Simulation summary

Cr1 Fe3 Nb2 in P63/mmc, hexagonal by MACE-MPA-0 (machine-learned potential) (remark: without LO-TO splitting) => top optical phonon 274 cm⁻¹
Au3 Mg2 Ti1 in P4/mmm, tetragonal, (1 0 1) surface plane, film thickness 12.0 Å by HSE06 => work function 3.91 eV